Simulation summary

formula & space group & system & functional & E_surf [J m⁻²] \\
\hline
ordered Sc0.6Al0.4N (110) & I4/mmm, no. 139 & thickness t = 4.3 Å & PET-MAD-S 1.6+D3(BJ) (machine-learned potential) & 1.56 \\